Computed values

ωB97X-D3(BJ) run on reactant complex of the gas-phase abstraction Ir(MeCp)(cod) + H → Ir(cyclo[C(CH2)CHCHCHCH])(cod) + H2, doublet; cod: 1,5-cyclooctadiene finished: scissile C–H bond distance = 1.10 Å, C-H MBO (bond broken on reaction) = 0.96, hydrogen–hydrogen distance for the bond formed by the reaction = 7.73 Å, MBO(H–H) for the bond made in the reaction = 0.00
ωB97X-D3(BJ) run on the reactant complex of the gas-phase abstraction Ir(MeCp)(cod) + OH → Ir(cyclo[CH2CH2CHCHCH2CHCHCH])(MeCp) + H2O, doublet; cod: 1,5-cyclooctadiene finished: scissile C–H bond distance = 1.10 Å, C-H MBO (bond broken on reaction) = 0.94, d(O–H) for the bond formed by the reaction = 2.99 Å, O-H MBO (bond formed on reaction) = 0.00
ωB97X-D3(BJ) run on the transition state of the gas-phase oxidative addition RhCp + CH4 → RhH(CH3)Cp, singlet path, step 2 of 2 finished: scissile C–H bond distance = 1.40 Å, C-H MBO (bond broken on reaction) = 0.46, d(Rh–C) for the bond formed by the reaction = 2.15 Å, Rh-C MBO (bond formed on reaction) = 0.59, d(Rh–H) for the bond formed by the reaction = 1.59 Å, Rh-H MBO (bond formed on reaction) = 0.54
ωB97X-D3(BJ) run on reactant complex of the gas-phase abstraction Pt(CH3)2(cod) + CH3 → Pt(cyclo[CH2CH2CHCHCH2CHCHCH])(CH3)2 + CH4, doublet; cod: 1,5-cyclooctadiene finished: scissile C–H bond distance = 1.10 Å, C-H MBO (bond broken on reaction) = 0.93, d(C–H) for the bond formed by the reaction = 2.83 Å, C-H MBO (bond formed on reaction) = 0.00